amorphous InGaZnO4 with a low mass density of 4.75 g cm⁻³, H atom (of a hydroxyl; nearest O at 0.977 and 1.91 Å; its O has Ga at 1.89 Å (which has 4 O), In at 2.17 Å (5 O)) at interstitial H (charge +1; as a hydroxyl; nearest metals Ga at 2.5 Å, Ga at 2.7 Å, In at 2.8 Å, Ga at 3.3 Å and Ga at 3.9 Å)
functional: HSE06 on r2SCAN geometries
remark: such values missed their lab check, which had only other elements; a learned potential made the glass; includes a lasting rearrangement of the glass
quadrupole coupling C_Q of ²H: 0.259 MHz
field-gradient asymmetry η: 0.05